{"formula": "SrF2(111)", "case": "reaction Sr* + 2 F* + PMe3(g) → Sr vacancy + SrF2(PMe3)(g) at a top Sr atom (originally bonded to 7 F), 1.29 nm² cell", "xc": "rev-vdW-DF2//r2SCAN+rVV10", "remark": "not checked against measurements", "overall reaction energy per atom removed [eV]": 5.51}
{"formula": "sixfold-coordinated site on the α-AlF₃ (011̄2) surface", "case": "reaction Al* + 3 F* + DME(g) → Al vacancy + AlF3(DME)(g) (DME = 1,2-dimethoxyethane) at a top Al atom (originally bonded to 6 F), surface unit cell of 1.92 nm²", "xc": "ωB97M-V//r2SCAN+rVV10", "remark": "not checked against measurements", "overall reaction energy per atom removed [eV]": 3.81}
{"formula": "bulk SnF4", "sg": "I4/mmm", "case": "etch reaction SnF4(s) + 4 HI(g) → SnI4(g) + 4 HF(g)", "xc": "ωB97M-V//r2SCAN+rVV10", "remark": "only r2SCAN+rVV10 has a lab check's verdict", "overall reaction energy per atom removed [eV]": -0.63}